compound  space group  case  functional  result
W3GeSi5  Imm2  ε_biax = -0.8% in the (001) plane  GGA-PBE  distance from germanium to the furthest atom in its first coordination sphere 2.674 Å; lattice strain Δd/d0 of the (001) planes 0.305 %
WMoGeSi3  Amm2  [010] axis strained uniaxially by -0.75%  GGA-PBE  distance from germanium to the furthest atom in its first coordination sphere 2.677 Å; mean transverse normal strain 0.107 %
Sn4GeSi7  Pm  -2% biaxial strain in the (001) plane  GGA-PBEsol  distance from germanium to the furthest atom in its first coordination sphere 2.614 Å; lattice strain Δd/d0 of the (001) planes 0.929 %
GeSi15  Amm2  ε_biax = +1.5% in the (010) plane  r²SCAN  distance from germanium to the furthest atom in its first coordination sphere 2.421 Å; lattice strain Δd/d0 of the (010) planes -0.651 %
Ge3Si3N8  Imm2  -4.5% uniaxial strain along [100]  GGA-PBE  distance from germanium to the furthest atom in its first coordination sphere 2.038 Å; mean transverse normal strain 0.808 %
FeNiGe2  Pmc21  ε_biax = -1.5% in the (001) plane  GGA-PBE  distance from germanium to the furthest atom in its first coordination sphere 2.820 Å; lattice strain Δd/d0 of the (001) planes 1.746 %
Si2GeO6  C222  ε_biax = +2% in the (001) plane  r²SCAN  distance from germanium to the furthest atom in its first coordination sphere 1.732 Å; lattice strain Δd/d0 of the (001) planes -2.532 %
GeSiO4  C2  +2.4% biaxial strain in the (001) plane  GGA-PBEsol  distance from germanium to the furthest atom in its first coordination sphere 1.745 Å; lattice strain Δd/d0 of the (001) planes -0.470 %
SiGe  Pmma  ε_biax = -1.2% in the (100) plane  GGA-PBE  distance from germanium to the furthest atom in its first coordination sphere 2.461 Å; lattice strain Δd/d0 of the (100) planes 0.568 %
CoNiGeSi  P21  -2% biaxial strain in the (001) plane  GGA-PBE  distance from germanium to the furthest atom in its first coordination sphere 2.877 Å; lattice strain Δd/d0 of the (001) planes 2.459 %
SnSiGe2  C2/m  ε_biax = +2% in the (001) plane  GGA-PBE  distance from germanium to the furthest atom in its first coordination sphere 2.701 Å; lattice strain Δd/d0 of the (001) planes -1.176 %
Ti2SiGe  Pmmm  -  GGA-PBEsol  distance from germanium to the furthest atom in its first coordination sphere 2.881 Å
SnSi3C2Ge2  Pmm2  +2% biaxial strain in the (001) plane  r²SCAN  distance from germanium to the furthest atom in its first coordination sphere 2.434 Å; lattice strain Δd/d0 of the (001) planes -1.513 %
HfTiGeSi3  C2  ε_biax = -2.4% in the (010) plane  GGA-PBE  distance from germanium to the furthest atom in its first coordination sphere 3.326 Å; lattice strain Δd/d0 of the (010) planes 0.722 %
Ge4SSe3  Pmm2  P = 1.5 GPa  rev-vdW-DF2  distance from germanium to the furthest atom in its first coordination sphere 2.805 Å; relative volume change -3.936 %
Ge5Sn  P2/m  ε_biax = +1.2% in the (001) plane  GGA-PBEsol  distance from germanium to the furthest atom in its first coordination sphere 2.625 Å; lattice strain Δd/d0 of the (001) planes -0.571 %